First-principles data

When (N2)_i in amorphous In–Ga–Zn–O (In:Ga:Zn = 1:3:2) (averaged over sites lining the voids) is calculated with DD-PBE0 (remark: a learned potential made the glass; not checked against measurements; a lower hop is often missed; one hop doesn't show how mobile it is), the minimum energy barrier for one N2 hop to another site at charge 0 is 1.77 eV.